Calculated properties

When the Ta_Hf–N_O complex in monoclinic HfO2 (3-coordinate O site, mean O–Hf bond length 2.08 Å, spin-only moments 0 μB (charge +2) and 1 μB (charge +1)) is calculated with HSE (remark: one charge is never the lowest (negative U); a lower electronic state was found; such energies were too low in their lab check), the vertical emission energy if radiative (electron capture at charge +2) is 0.54 eV.